Calculated properties

formula & case & method & remark & result \\
\hline
Mo(CO)6(ads) on Si0.5Ge0.5(100)-(2×1)-H, with two H per dimer, one on each atom & molecular adsorption, coverage 0.82 nm⁻² & r2SCAN+rVV10 & one random arrangement of the alloy & shortest nonbonded distance from adsorbate Mo to surface H 3.54 Å \\
Mo(C$_6$H$_6$)$_2$ on amorphous Si$_2$N$_2$O with NH$_2$, OH and NH surface densities of 1.7, 3.4 and 3.4 nm⁻² & molecular adsorption, coverage 0.85 nm⁻² & r2SCAN+rVV10 & one small patch, and a learned potential made the glass; the surface is metastable, as it has a lower form & shortest nonbonded distance from adsorbate Mo to surface H 3.12 Å; largest change in Mo-C bond length on adsorption 0.029 Å \\